Computed values

Within DFT-r2SCAN, cubic SiC (3C, F-43m) doped with 7.6×10²⁰ cm⁻³ Mg (1.56% of the C sites) (periodic array of neutral dopants, at the undoped r2SCAN lattice, site symmetry 3m) (remark: not checked against measurements; another form is close in energy, and other methods may prefer it) is found to have a dopant-induced linear strain normalized to dopant density of 3.83 Å³ and a computed energy gap change attributable purely to doping-induced lattice strain of 0.006 eV.